Computed values

hybrid DFT (HSE06) gives the (10-10) surface of AgF (space group P63/mmc) (13.2 Å film) (remark: doubtful) a computed bandgap energy of 1.03 eV. As measured, bulk AgF (Fm-3m) has a band gap of 2.8 eV.
DFT (r2SCAN) predicts that Li₂RuSnO₆ (space group Pnn2) has an a-axis lattice constant of 4.907 Å, a b lattice parameter of 5.190 Å, a lattice parameter c of 8.445 Å, a ρ_calc of 5.091 g/cm3, a mean NN distance of 1.927 Å and a min. internuclear distance of 1.882 Å.
hybrid DFT (HSE06) gives V₄NiGa (space group Cmmm) a computed bandgap energy of 0.00 eV.
DFT (r2SCAN) gives a neutral F vacancy in a sheet of ZrF4 (40-atom cell) a total spin moment ms of the cell of 1 Bohr magnetons and a maximum local spin moment of 0.163 Bohr magnetons.
DFT (PBEsol) gives a (010)-oriented MgCd₃S₂Te₂ surface (space group Cm) (8.7 Å film) an EA of 3.90 eV.
vdW-DF-cx gives Cl_S in Zr₂PS₂ (space group R3̄m) (1 in 14) (remark: doubtful: it includes the strain energy of another functional's geometry) a substitutional energy of -0.47 eV.
SevenNet-l3i5 (machine-learned potential) predicts that a (110)-oriented B2 HfRu surface (space group Pm3̄m) (13.6 Å film) has an E_surf of 1.74 J m-2.
DFT (PBEsol) predicts that In4Ga4SeSTe6 (space group Pm) has a ρ_calc of 6.644 g/cm3, a mean NN distance of 2.872 Å, an a-axis lattice constant of 7.182 Å, a b lattice parameter of 4.169 Å, a lattice parameter c of 13.70 Å and an angle β between the conventional lattice vectors a and c of 100.3 deg.